First-principles data

[r²SCAN ΔSCF on r²SCAN+rVV10 geometries] hydroxylated w-ZnO(0001) with a bridging OH coverage of 5.6 nm⁻², surface Zn atom (bonded to 4 O; 1.2 Å below the adsorbate-free surface's top heavy atom; one of 2 alike) beside the adsorbed product of the step O-H* + In(acac)3 → O-In(acac)2* + Hacac, surface concentration Γ = 0.92 nm⁻² (remark: its lab check passed, but had no case like this; the slab has an unscreened polarization field; the slab's own field lowers the top's lines by roughly 0.2 eV against the substrate's; its calibration, in a metal, may not carry over; the product may have lower forms): E_B(Zn 2p3/2) (adsorbate-free surface E_vac = 0, calibrated to one experimental line) = 1024.37 eV